Computed values

the tetragonal (P42/nmc) phase of Hf$_{0.5}$Zr$_{0.5}$O$_2$ doped with Er on 6.25% of cation sites, with 1.56% of the O sites vacant for charge compensation (on a (001) polar-phase template at +2% epitaxial strain, in its own energetically favored orientation, one Hf$_{15}$Zr$_{15}$Er$_2$O$_{63}$ quasirandom configuration) was studied in r2SCAN+rVV10 (remark: the tetragonal cell is distorted, and is tetragonal only on average), where its volume per cation site equals 35.19 Å³ and its mean in-plane stress (positive if tensile) equals 0.1 GPa.